At the r2SCAN on HSE06 geometries level, the Ca$_\text{Hf}$-N$_\text{O}$ complex in monoclinic HfO$_{2}$ (charge +2, spin 1/2, on the O site with 3 Hf at a mean 2.08 Å, about C1 symmetry, nucleus: Hf with 6 O at 2.01 to 2.24 Å, 3.14 Å from the atom with the most spin) (remark: the isotropic part lacks core polarization) shows an isotropic hyperfine coupling constant of ¹⁷⁷Hf of 21.1 MHz and a ¹⁷⁷Hf anisotropic hyperfine parameter b (A∥ = a + 2b) of 2.48 MHz.